HSE06 ΔSCF on r2SCAN geometries run on diamond-cubic Ge (space group Fd-3m), Te on Ge's site, at the measured lattice, charge +2, atom: Ge with 3 Ge at 2.45 Å and 1 Te at 2.71 Å, 2.7 Å from the defect (remark: such values missed their lab check; one k-point can split like atoms by about 0.3 eV) finished: E_B(Ge 2p) − E_B(Ge 2p, perfect crystal) = 0.98 eV